First-principles data

According to HSE06, Ba2Sr2Se3Te [I4/mmm] has a calculated bandgap energy of 2.67 eV.
According to r²SCAN, TiAlS<sub>3</sub> [Pnma] has a calculated bandgap energy of 0.00 eV.
At the PBE0 level, CdZn<sub>2</sub>SSe<sub>2</sub> [Imm2] shows a calculated bandgap energy of 2.86 eV.
According to HSE06, In3Ga4P6As [Cm] (-2.25% biaxial strain in the (100) plane, other dimensions held) has a calculated bandgap energy of 2.04 eV.